| compound | symmetry | case | functional | remark | result |
|---|---|---|---|---|---|
| AlN(10-10) with one NH2 on each surface Al atom and one H on each surface N atom | - | N atom (in CH5AlN; bonded to 2 H and Al; accepting 2 H bonds from N, donating an H bond to N) of the adsorbed product of the step N-AlMe2* + NH3 → N-AlMe(NH2)* + CH4 (earlier: AlMe3 monomer binds at N-H and loses Me as CH4), coverage 1.08 per nm² | r2SCAN on r2SCAN+rVV10 geometries | the product may have lower forms | Bader atomic charge q(N) in the electronic ground state -1.61 e; final-state partial charge on N from Bader analysis, including the charge of the core hole -1.39 e; number of electrons gained by the adsorbate on core-hole formation from Bader analysis, which overestimates the charge transfer 0.19 |
| β-trisilicon tetranitride | P63/m | Au_Si, charge -1, atom: N with 2 Si at 1.67 to 1.69 Å and 1 Au at 1.97 Å, 2.0 Å from the defect | r2SCAN meta-GGA | the ground state's spin is unsure | ground-state q_Bader(N) -1.88 e; change in N Bader charge relative to the perfect crystal 0.43 e |
| α-cristobalite SiO2(101) with 4.9 single silanols per nm² | - | N atom (in C16H42N4Zr; bonded to H, 2 C and Zr; donating an H bond to O) of reacted Zr(NEt2)4 (turned into C16H42N4Zr (with H2 from the slab, on O)), coverage 0.61 per nm² | r2SCAN on r2SCAN+rVV10 geometries | other products may be lower | Bader atomic charge q(N) in the electronic ground state -1.26 e; final-state partial charge on N from Bader analysis, including the charge of the core hole -1.23 e; number of electrons gained by the adsorbate on core-hole formation from Bader analysis, which overestimates the charge transfer 0.11 |
| GaN(10-10), with one NH2 on each top Ga and one H on each top N | - | surface N atom (bonded to 2 H and Ga; accepting 2 H bonds from N, donating an H bond to N; level with the surface's top heavy atom; one of 6 alike) | r2SCAN on r2SCAN+rVV10 geometries | - | Bader atomic charge q(N) in the electronic ground state -1.39 e; final-state partial charge on N from Bader analysis, including the charge of the core hole -1.27 e |